Simulation summary

r²SCAN+U run on BaCr3(BO3)4 [R32] finished: magnitude of the Cr quadrupole coupling constant = 10.8 MHz, position of the highest-frequency peak in the chromium NQR spectrum = 5.42 MHz
DFT-r2SCAN run on orthorhombic Mo2YbKO8 [Pbcn] finished: magnitude of the Mo quadrupole coupling constant = 4.69 MHz, position of the highest-frequency peak in the molybdenum NQR spectrum = 1.36 MHz
DFT-r2SCAN run on orthorhombic ordered SrPt3Sb0.5As0.5 [Pmmn] finished: magnitude of the Sb quadrupole coupling constant = 112 MHz, position of the highest-frequency peak in the antimony NQR spectrum = 31.9 MHz, Vzz at the As nucleus = -4.77 ×10²¹ V/m², As quadrupolar asymmetry parameter ηQ = 0.25, magnitude of the As quadrupole coupling constant = 35.9 MHz, position of the highest-frequency peak in the arsenic NQR spectrum = 18.1 MHz
DFT-r2SCAN run on tetragonal Ga3Ir4MgCa2 [P-4m2] finished: magnitude of the Mg quadrupole coupling constant = 0.390 MHz, position of the highest-frequency peak in the magnesium NQR spectrum = 0.117 MHz